First-principles data

amorphous HfO2 with 6.7 OH per nm², carrying the product of O-H* + Ru(cymene)(chd) → O-Ru(cymene)(chd·H)*, reaction Ru(cymene)(chd·H)* + H2 → RuH(cymene)(chd·H)* + H* (with that H on an atom that held the fragment), 1.19 nm² cell
functional: rev-vdW-DF2//r²SCAN+rVV10
remark: not checked against measurements; a product has no bond to the surface, and might desorb; one patch of a glass that a learned potential made; other bonds change too
reaction energy from the separated reactants to the adsorbed products: -0.49 eV

bare (100) face of TiN, reaction CCTBA → Co2(CO)5(C6H10)* + CO* (CCTBA = dicobalt hexacarbonyl tert-butylacetylene) at a full inhibitor layer of butanethiol (bound by BuSH → C4H9S* + ½ H2; 5.6 per nm²), 1.78 nm² supercell
functional: r²SCAN+rVV10
remark: not checked against measurements; from a constrained structure, not a true saddle; its electronic state is in doubt; the reference layer relaxed to a lower form
barrier height measured from the adsorbed state: 6.59 eV

a-SiO2 with an OH site density of 4.1 sites/nm², reaction C10H23Si* + H2O → C10H24OSi + H* at a full inhibitor layer of (dimethylamino)dimethyl(octyl)silane (bound by SiMe2(nOct)(NMe2) + H* → SiC10H23* + C2H7N; 2.8 per nm²), 1.45 nm² supercell
functional: r²SCAN+rVV10
remark: this method missed its lab check on layers' densities and losses; one patch of a glass that a learned potential made; the reference surface relaxed to a lower form; the slab has a lower form
barrier height measured from the adsorbed state: 1.16 eV
ΔETS (vs. separated reactants): 0.76 eV
reaction energy from the separated reactants to the adsorbed products: -0.24 eV
reaction energy from the separated reactants to the separated products: 1.02 eV
E_des of the gaseous product: 1.25 eV